HSE06 run on monoclinic hafnium oxide (P2_1/c), sulfur-on-oxygen substitution paired with a zirconium-on-hafnium substitution (SO–ZrHf), energetically preferred configuration in each charge state (remark: its two charges lie on unlike sites or axes; not checked against measurements) finished: acceptor ionization energy (−1/0) = 5.29 eV, pressure coefficient of ε(0/-1) − E_V = 15 meV/GPa, d(E_C − E_T)/dp, 0/-1 level = -15 meV/GPa
DD-RSH-CAM run on cubic gallium phosphide, molybdenum at an interstitial site (Mo_i) (remark: a lower state may be missing; less sure for a partly filled d or f shell; a charge may not be stable; this method missed its lab check) finished: (+2/+3) defect level above the top of the valence band = 0.02 eV, (+2/+3) defect level below the bottom of the conduction band = 2.30 eV